delta′-Ti2N, silver at the titanium position (Ag_{Ti}), site fraction 1/20 | PET-MAD-S 1.6 (machine-learned potential) | substitution energy 3.67 eV
SrLa2Bi9 (P4/mmm) | HSE06 | density of states within about 0.4 eV of the Fermi level 0.452 states/eV per atom
Fe5B2 (Cmmm) | PBEsol | density of states within about 0.2 eV of the Fermi level 0.640 states/eV per atom | spin polarisation near the Fermi level -7.72 % | shear modulus (Hill average) 136.4 GPa | Young's modulus (Hill average) 343.4 GPa | largest spin moment on one atom 2.380 μB | Poisson's ratio (Hill average) 0.259
beta-SeO2, iridium at the selenium position (Ir_{Se}) (site 2 of 2), site fraction 1/8 | HSE06 (remark: doubtful: it includes the strain energy of another functional's geometry) | substitution energy 2.29 eV
HfZrCN (P4mm), Nb substituting for Zr (next to 2 C and 4 N), 1 in 12 | PBEsol | density of states within about 0.4 eV of the Fermi level 0.239 states/eV per atom
TiIr2(100) surface (Cmmm, No. 65), t_film = 7.7 Å | HSE06 | calculated band gap 0.00 eV
MgRuNiAl (F-43m), neutral Al-on-Ni antisite, 32-atom cell | HSE06 | density of states within about 0.4 eV of the Fermi level 0.213 states/eV per atom
Ca2Y2Au3 (R-3m), (0001) surface, 16.3 Å film | r2SCAN | work function 2.71 eV
AgZn2BO4(100) surface (I-42m, No. 121), t_film = 4.7 Å | HSE06 | calculated smallest direct gap 2.557 eV
Ag6TeO8 (R-3, No. 148), neutral silver vacancy (V_{Ag}), 30-atom cell, chemical potentials of the pure elements | PBEsol | defect formation energy 0.03 eV
Fe4Co3PtNi2 (Amm2, No. 38), neutral iron vacancy (V_{Fe}) (site 1 of 4), 50-atom cell, chemical potentials of the pure elements | N12 (remark: doubtful: it includes the strain energy of another functional's geometry) | defect formation energy 2.08 eV
auricupride (AuCu3), germanium at the gold position (Ge_{Au}), site fraction 1/8 | r2SCAN+D3(BJ) | substitution energy 0.32 eV